hybrid DFT (HSE06) run on cubic TiV2Mo [F-43m] finished: formation energy = 0.05 eV per atom
hybrid DFT (HSE06) run on orthorhombic HgGeSe [Pmn21] (remark: doubtful: it includes the strain energy of another functional's geometry) finished: formation energy = -0.07 eV per atom
AM05 run on tetragonal Nb2MoGe2 [P4/mbm] finished: formation energy = -0.37 eV per atom
rMS-RPBEl run on hexagonal ScInS2 [P63/mmc] (remark: doubtful: it includes the strain energy of another functional's geometry) finished: formation energy = -1.25 eV per atom
hybrid DFT (HSE06) run on KFeCl4 [P21/c] finished: formation energy = -1.53 eV per atom
r2SCAN+D3(BJ)-ATM run on monoclinic Mg5VO6 [C2/m] (remark: doubtful: it includes the strain energy of another functional's geometry) finished: formation energy = -2.88 eV per atom
vdW-DF-cx run on tetragonal Rh2CuAl3 [P4/mmm] (remark: doubtful: it includes the strain energy of another functional's geometry) finished: formation energy = -0.78 eV per atom
MACE-MPA-0 (machine-learned potential) run on Ni2AlP [P21/c] finished: formation energy = -0.55 eV per atom
r2SCAN+D3(BJ)-ATM run on hexagonal HfSi2 [P6222] finished: formation energy = -0.50 eV per atom
PET-OMAD-S+D3(BJ) (machine-learned potential) run on monoclinic SrMg5Se6 [C2/m] finished: formation energy = -1.41 eV per atom
MS-PBEl run on rhombohedral RuPt [R-3m] (remark: doubtful: it includes the strain energy of another functional's geometry) finished: formation energy = 0.07 eV per atom
PET-MAD-S 1.6+D3(BJ) (machine-learned potential) run on MgS [P42/mnm] finished: formation energy = -1.69 eV per atom [experiment: MgS (rock salt, Fm-3m): formation enthalpy -346 kJ/mol]
optPBE-vdW run on trigonal ZnBi2O6 [P-31m] (remark: doubtful: it includes the strain energy of another functional's geometry) finished: formation energy = -0.96 eV per atom
BLYP run on orthorhombic LaAgZn2 [Pnma] (remark: doubtful: it includes the strain energy of another functional's geometry) finished: formation energy = -0.34 eV per atom
OFR2 run on monoclinic TiAlNb2C4 [C2/m] (remark: doubtful: it includes the strain energy of another functional's geometry) finished: formation energy = -0.54 eV per atom
DFT-LDA run on monoclinic BiInTeS2 [Pm] finished: formation energy = -0.39 eV per atom
DFT (r2SCAN) run on monoclinic SrCuNiF6 [C2] finished: formation energy = -2.75 eV per atom
r2SCAN+SOC run on orthorhombic TaNb2W2Mo [Cmmm] (remark: doubtful: it includes the strain energy of another functional's geometry) finished: formation energy = -0.06 eV per atom
DFT-LDA run on Mg2Ga [P-62m] (remark: doubtful: it includes the strain energy of another functional's geometry) finished: formation energy = -0.16 eV per atom [experiment: Mg2Ga (P-62c): formation enthalpy -35.1 kJ/mol (referred to solid Mg and solid Ga)]
SCAN run on In3Ga4AlAs8 [Pm] (remark: doubtful: it includes the strain energy of another functional's geometry) finished: formation energy = -0.35 eV per atom
DFT (r2SCAN) run on SnS [Cmc21], sheet, 1 layer (remark: doubtful: it includes the strain energy of another functional's geometry) finished: formation energy = -0.44 eV per atom
DFT (PBEsol) run on orthorhombic Mo2NbVSe8 [Pmm2] (remark: doubtful: it includes the strain energy of another functional's geometry) finished: formation energy = -0.70 eV per atom
MACE-MPA-0 (machine-learned potential) run on orthorhombic Zr8Zn4InGa3 [Immm] finished: formation energy = -0.39 eV per atom
r2SCAN+rVV10 run on hexagonal BaNi2Si [P63/mmc] finished: formation energy = -0.44 eV per atom